DFT results

Task: estimate the LDA result for tetragonal GaMgY (space group #129).
Answer: ΔHf -0.5 eV per atom

Q: What does r²SCAN give for tetragonal AuIn4Mg (space group #125)?
A: The ΔHf is -0.2 eV per atom.

Task: estimate the GGA-PBEsol result for tetragonal C6CaY2 (space group #139).
Answer: ΔHf -0.1 eV per atom

Q: What does r²SCAN give for cubic Ba2O6TiZr (space group #225)?
A: The ΔHf is -3.5 eV per atom.

Task: estimate the r²SCAN+rVV10 result for K3SeF (space group Pnma).
Answer: ΔHf -2.0 eV per atom

Q: What does r²SCAN give for hexagonal B4NaNb (space group #191)?
A: The ΔHf is -0.4 eV per atom.

Q: What does r²SCAN+rVV10 give for orthorhombic AuCsTe (space group #51)?
A: The ΔHf is -0.8 eV per atom.

Q: What does vdW-DF-cx give for YGe3 (space group Cmcm)?
A: The ΔHf is -0.5 eV per atom.

Task: estimate the GGA-PBE result for tetragonal CaPt4Si4 (space group #87).
Answer: ΔHf -0.7 eV per atom

Task: estimate the r²SCAN+rVV10 result for NaSbF6 (space group R-3).
Answer: ΔHf -2.8 eV per atom
Measurements on NaSbF6 (Fm-3m) find a formation enthalpy of -2060 kJ/mol (298 K).

Q: What does r²SCAN give for tetragonal In3RbSn (space group #107)?
A: The ΔHf is -0.3 eV per atom.

Task: estimate the r²SCAN result for tetragonal AsTiZr (space group #139).
Answer: ΔHf -1.1 eV per atom